First-principles data

Task: estimate the transition-state theory on r2SCAN+rVV10 result for the reaction [C5H7O2]* + Ru(EtCp)(dmpd) → dmpd* + [C5H7O2]Ru(EtCp) (Ru(EtCp)(dmpd) = (2,4-dimethylpentadienyl)(ethylcyclopentadienyl)ruthenium) at a full inhibitor layer of acetylacetone (enol) (bound by Hacac + NH2* → C5H7O2* + NH3; 3.4 per nm²), less one molecule per cell, on a-Si3N4 surface bearing 4.3 NH2 groups and 4.3 NH groups per nm² (1.16 nm² supercell, gas pressure 10 Pa) (remark: not checked against measurements; crowded by its periodic images; from a constrained structure, not a true saddle; its edge-sharing tetrahedra may be unusually reactive; one patch of a glass that a learned potential made; the final products' energy is unknown; the slab has a lower form; with estimated vibrations).
Answer: log10(net TOF / s⁻¹) at 150 °C, without competing reactions -76.1, log10(net TOF / s⁻¹) at 250 °C, without competing reactions -61.7 and log10(net TOF / s⁻¹) at 350 °C, without competing reactions -51.9

Q: What does LAK on r2SCAN geometries give for a Ga atom (bonded to 5 O; to 4 O without the defect; 2.44 Å from the defect) at interstitial H (charge -1; as a hydroxyl; nearest metals Zn at 2.4 Å, Ga at 2.4 Å, Zn at 2.7 Å, In at 3.1 Å and In at 3.3 Å) in amorphous InGaZnO4 (remark: such values missed their lab check; a learned potential made the glass; metals trap two of the electrons, and in HSE06 such forms are almost never as stable as charge +1; includes a lasting rearrangement of the glass)?
A: The ⁷¹Ga QCC (C_Q) is -22.8 MHz.

Task: estimate the r2SCAN-D4/SMD//B3LYP-D4 with no outer waters result for the binding of F⁻ to [CuF3(H2O)]⁻ in water to give [CuF4]²⁻ and H2O (remark: the same calculation in ωB97M-V/SMD missed its lab check; the method's mean absolute error on like measurements is 8.8 log units).
Answer: log K for binding at 25 °C 7.7

Q: What does r2SCAN give for the Lu vacancy on the Lu-terminated C15-Al2Lu(100) surface (most stable bulk-truncated termination) (remark: not checked against measurements; uses lower magnetic states in which it wasn't relaxed; this ideal face wouldn't be stable in equilibrium)?
A: The effective formation energy E_f,eff at T = 300 °C, referenced to the stoichiometric bulk is -0.20 eV.

Task: estimate the ωB97M-V//ωB97X-D3(BJ) result for the gas-phase dissociative electron attachment e⁻ + ReO(NMe2) → ReO⁻ + NMe2 (remark: not checked against measurements).
Answer: thermochemical threshold Eth(0 K) 2.27 eV

Q: What does transition-state theory on optB88-vdW//r2SCAN+rVV10 give for MoO2Cl2 adsorbed on a full inhibitor layer of acetic acid (bound by AcOH → C2H3O2* + ½ H2; 6.8 per nm²), less one molecule per cell, on bare Co(0001) surface (1.47 nm² supercell) (remark: not checked against measurements; the inhibitors move aside, over an unknown barrier; with estimated vibrations)?
A: The Arrhenius activation energy for molecular desorption (400 °C) is 1.26 eV, the log10 of the molecular desorption rate constant in s⁻¹ at 250 °C is 5.1, the log10 of the molecular desorption rate constant in s⁻¹ at 400 °C is 7.8 and the log10 of the molecular desorption rate constant in s⁻¹ at 550 °C is 9.5.

Task: estimate the r2SCAN+rVV10 result for a substrate-free HfO2 film 6 cation layers thick, cut parallel to the (001) plane of the monoclinic P21/c crystal (2×1 cell, bare, doped with 2 N for O and 1 O vacancy per 53 Å² cell, dopants in the outermost cation layer) (remark: not checked against measurements; the k-mesh can miss a band edge).
Answer: IP (surface near the dopants) 6.98 eV, far-side ionization potential (IP) 7.06 eV, electron affinity (EA) at the face closest to the dopants 3.13 eV, electron affinity χ on the far side of the film 3.21 eV and calculated energy band gap (counting any surface states) 3.85 eV

Task: estimate the r2SCAN result for N on O's site in amorphous In-Ga-Zn oxide (In:Ga:Zn = 3:1:1) (at an O site originally bonded to Ga at 1.83 Å, In at 2.07 Å, In at 2.20 Å, Fermi level at the conduction band minimum, against ½N2 and ½O2) (remark: a learned potential made the glass; not checked against measurements, and a related check on crystals missed; a single hole may be bound too weakly; one site in one model).
Answer: formation energy in charge state 0 4.48 eV

Task: estimate the r2SCAN+rVV10 result for the reaction [C2H3O2]* + WCl5 → Cl* + [C2H3O2]WCl4 at a full inhibitor layer of acetic acid (bound by AcOH + OH* → C2H3O2* + H2O; 3.4 per nm²) on OH-terminated amorphous SiO2 (4.1 OH nm⁻²) (1.45 nm² supercell) (remark: an unconfirmed saddle; one patch of a glass that a learned potential made; the slab has a lower form).
Answer: Bader charge on the reacting Si atom in the transition state 3.28 e, Bader charge on the reacting O atom in the transition state -1.34 e, Bader charge on the reacting W atom in the transition state 2.37 e and Bader charge on the reacting Cl atom in the transition state -0.61 e

Q: What does HSE06-D3(BJ)//r2SCAN+rVV10 give for the etch step (*Ge)SiF3 + F(g) → *Ge• + SiF4(g) (F• breaking the last Si-Ge back bond, from the Si side; once the site has reacted with 2 F2; Ge in place of two of the site's Si neighbours) on Si(100)-(2×1):F with one F on each dimer atom (1.18 nm² surface cell) (remark: this method missed its lab check on barriers; no saddle was found; other bonds change too; semilocal DFT tends to lower or remove radicals' barriers)?
A: The maximum energy climb along the path through desorption, from any state to a later one is 0.43 eV.

Task: estimate the PBEsol result for Hf0.5Zr0.5O2 in the tetragonal P42/nmc phase with 6.25% germanium substitution on the cation sublattice (in-plane lattice fixed to the polar phase's (111) plane at 0% biaxial strain, most stable orientation of this phase, one Hf15Zr15Ge2O64 special quasirandom structure) (remark: the same calculation in r2SCAN+rVV10 missed its lab check).
Answer: average clamped static dielectric constant 49.4, clamped out-of-plane static dielectric constant, with the fourfold axis tilted about 55° from the normal 46.7, ε_min^S (static, smallest principal value) 20.0, intermediate principal clamped static permittivity ε^S 60.7 and ε_max^S (static, largest principal value) 67.4

Q: What does r2SCAN give for SrHg2In2 (I4/mmm)?
A: The cell parameter a is 4.601 Å and the lattice parameter c is 12.865 Å.

Q: What does r2SCAN give for an H atom (neighbours Ga at 1.59 Å (which has 4 O), In at 2.01 Å (5 O); nearest O at 2.37 and 2.54 Å) at an O vacancy holding one H (charge -1; as H on metal; the missing O was bonded to 3 In and 1 Ga; nearest metals Ga at 1.7 Å, In at 1.8 Å, In at 2.5 Å, Ga at 3.6 Å and Ga at 3.7 Å) in amorphous In-Ga oxide (In:Ga = 1:1) (remark: such values missed their lab check, which had only other elements; a learned potential made the glass; metals trap two of the electrons, and in HSE06 such forms are almost never as stable as charge +1)?
A: The ²H quadrupole coupling constant C_Q is 0.075 MHz and the asymmetry parameter of the nuclear quadrupole interaction is 0.14.

Task: estimate the LAK on r2SCAN geometries result for a Ga atom (neighbours O at 1.89, 1.91, 1.92, 1.94 and 2.20 Å; nearest metal Ga at 3.00 Å; 2.07 Å from the defect) at an O vacancy (charge +2; the missing O was bonded to 1 In and 2 Ga; nearest metals Ga at 2.1 Å, Ga at 2.3 Å, Ga at 2.5 Å, In at 2.9 Å and Ga at 2.9 Å) in amorphous In-Ga-Zn-O (In:Ga:Zn = 1:4:1) (remark: such values missed their lab check; a learned potential made the glass).
Answer: ⁷¹Ga QCC (C_Q) 18.6 MHz and asymmetry parameter of the nuclear quadrupole interaction 0.80

Task: estimate the rev-vdW-DF2//r2SCAN+rVV10 result for the reaction [S]* + MoF6 → F* + [S]MoF5* at a full inhibitor layer of butanethiol (bound by BuSH → C4H9* + S* + ½ H2; 2.7 per nm²) on bare W(110) (1.48 nm² cell) (remark: not checked against measurements; from a constrained structure, not a true saddle).
Answer: ΔETS (vs. separated reactants) -0.43 eV and transition-state energy relative to the adsorbed state 1.20 eV

Q: What does r2SCAN on PBEsol geometries give for randomly distributed substitutional B on C sites in tantalum(IV) carbide (Fm-3m) (concentration 6% on the carbon sublattice, 2.9 per 100 sites overall)?
A: The electronic density of states at the Fermi energy, N(EF) is 0.29 states/(eV atom).

Task: estimate the r2SCAN+rVV10 result for polar orthorhombic (Pca21) Hf0.5Zr0.5O2 with Mn on 9.38% of the cation sites and compensating vacancies on 4.69% of the O sites (stress-free, one quasi-random Zr15Hf14Mn3O61 cell, single domain, axis 1 the long one and 3 along the polarization as counted from fluorite) (remark: not checked against measurements).
Answer: e33 -1.11 C/m², e31 -0.22 C/m², e32 -1.24 C/m², e15 0.13 C/m² and e24 0.78 C/m²

Task: estimate the r2SCAN on HSE06 geometries result for N on C's site next to interstitial O in 4H-SiC (P63mc) (4H polytype, charge 0, spin 1/2, on the quasi-cubic site of C, about Cs symmetry, nucleus: O with 1 C at 1.41 Å and 2 Si at 1.62 to 2.07 Å, part of the defect, 1.62 Å from the atom with the most spin) (remark: this charge is never the stable one; in a test radical the isotropic part was over 25% off the all-electron value).
Answer: ¹⁷O isotropic hyperfine coupling constant -14.8 MHz and anisotropic ¹⁷O hyperfine coupling constant b (A∥ = a + 2b) -0.29 MHz

Q: What does B3LYP-D4/C-PCM with 12 explicit outer waters give for aqueous [Pb(NO3)(H2O)4]⁺ (roughly square pyramidal, singlet, ligand bound by 1 O; ligand, in any protonation state: nitrate)?
A: The dav(Pb–O_ligand) is 2.471 Å, the mean Pb–O(water) bond distance is 2.613 Å, the nHB donated to outer-shell waters is 7 and the number of solute–outer water hydrogen bonds with the solute as acceptor is 5.

Task: estimate the rev-vdW-DF2 result for the reaction Ti(NH3)Cl4* → Ti(NH2)Cl4* + H* on N/Ti-terminated TiN(100) (remark: this method missed its lab check; a much lower path may exist).
Answer: activation barrier relative to the adsorbed reactant 1.72 eV

Task: estimate the HISS result for a rhenium atom occupying a zirconium lattice site (ReZr) in baddeleyite (zirconium(IV) oxide) (total spin moment of 2 μB in the -1 charge state and 1 μB in the -2 charge state, with a metastable structure in the -2 charge state) (remark: one charge is never the lowest (negative U); a lower electronic state was found; the host also self-traps holes; such values missed their lab check).
Answer: full width at half maximum of the emission band at 0 K for hole capture at charge -2 0.52 eV

Task: estimate the HSE06 result for the copper interstitial (Cu_i) in ceria (ceric oxide) (remark: a lower state may be missing; less sure for a partly filled d or f shell; r2SCAN misplaces the host's 4f levels; the host's gap may be too narrow; this method missed its lab check).
Answer: (3+/2+) defect level above the top of the valence band 0.62 eV, (3+/2+) defect level below the bottom of the conduction band 3.00 eV, (2+/1+) defect level above the top of the valence band 1.73 eV and (2+/1+) defect level below the bottom of the conduction band 1.90 eV

Q: What does PBEsol give for CaAuCd (Pnma) (r²SCAN geometry, b < a < c setting)?
A: The average carrier speed at the Fermi level is 6.70 ×10⁵ m/s.

Q: What does r2SCAN give for F-doped SnO2 (P42/mnm, 1.04% of O sites substituted, 5.7×10²⁰ cm⁻³) (regularly spaced neutral dopants, constrained to the pristine r2SCAN cell, no SO coupling) (remark: not checked against measurements)?
A: The number of conduction electrons per impurity atom is 1.

Task: estimate the ωB97M-V/SMD//B3LYP-D4 with 12 explicit outer waters plus a DLPNO-CCSD(T) correction found without them result for the reaction of [TiCl3(H2O)3]⁺ with Cl⁻ in water to give dissolved [TiCl4(H2O)2] and H2O (remark: the same calculation in ωB97M-V/SMD missed its lab check; the method's mean absolute error on like measurements is 2.3 log units).
Answer: log K for binding at 25 °C -0.2

Q: What does r2SCAN+rVV10 give for V_O near the a-HfO2/1L-WSe2 interface (2.0 Å into the a-HfO2 from interface 1) (remark: one site in one model; shallow levels aren't counted; the defect moves or rebonds away from this site; includes a wider rearrangement of the stack; a lower structure may be missing)?
A: The stable charge state q for all Fermi levels in the gap of the WSe2 monolayer is 2 e.

Q: What does PBEsol ΔSCF on r2SCAN+rVV10 geometries give for an O atom (bonded to C, and to Al of the surface) of intact adsorbed HCOOH on non-crystalline Al2O3 carrying 7.2 fluorine atoms per nm² of surface (coverage = 0.90/nm2) (remark: its lab check passed, but had no case like this; one small patch, and a learned potential made the glass; the surface is metastable, as it has a lower form)?
A: The O 1s core-electron binding energy (CEBE) from the adsorbate-free substrate's vacuum level on a scale anchored to one measured line is 540.46 eV and the O 1s binding energy shift relative to the substrate peak is 2.72 eV.

Q: What does r2SCAN+rVV10//rev-vdW-DF2 give for HCOOH* dissociation to COOH* + H* on F/Ir(111) with 11.6 F atoms/nm² (surface cell area 1.03 nm²) (remark: not checked against measurements)?
A: The reaction energy at infinite separation of the adsorbed species is -0.33 eV.

Task: estimate the r2SCAN result for polar orthorhombic (Pca21) ZrO2 with Ba on 3.12% of the cation sites and compensating vacancies on 1.56% of the O sites ((001) film at +1% biaxial strain, one quasi-random Zr31BaO63 cell, single domain, axis 1 the long one and 3 along the polarization as counted from fluorite) (remark: not checked against measurements).
Answer: elastic tensor component C11 273 GPa, elastic tensor component C22 339 GPa, elastic tensor component C33 342 GPa, elastic tensor component C23 107 GPa, elastic tensor component C13 77 GPa and elastic tensor component C12 90 GPa

Task: estimate the rev-vdW-DF2//r2SCAN+rVV10 result for the reaction MoOF4 → MoOF3* + F* at a full inhibitor layer of acetylacetone (enol) (bound by Hacac → C5H7O2* + ½ H2; 3.3 per nm²) on bare Mo(110) surface (1.54 nm² supercell) (remark: not checked against measurements; other bonds change too; the top may be a constrained point on the way into the layer).
Answer: ΔETS (vs. separated reactants) 0.78 eV

Task: estimate the LDA result for cation-deficient wurtzite AlN with 2.08% of cation sites vacant to compensate Si on 6.25% of cation sites ((0001) film, biaxial strain ε = +1%, one quasi-random cation arrangement in an Al44Si3N48 cell) (remark: the same calculation in r2SCAN+rVV10 missed its lab check).
Answer: ion-clamped dielectric constant perpendicular to c 4.50 and ε∞ parallel to c 4.69

Q: What does LAK + Landauer transport give for the asymmetric 50.1° grain boundary (2 -3 0)/(-2 8 -7) (Σ39) in fluorite NiSi2 (remark: the same calculation in r2SCAN missed its lab check on pure metals' clean boundaries; a lower structure may exist; may depend on the cell's size; may not be converged)?
A: The Sharvin-corrected specific resistance is 4.25 fΩ m², the average electron reflection coefficient, incident from the (2 -3 0) grain is 68.5 %, the average electron reflection coefficient, incident from the (-2 8 -7) grain is 69.5 % and the Landauer conductance per unit area is 0.1624 ×10¹⁵ S/m².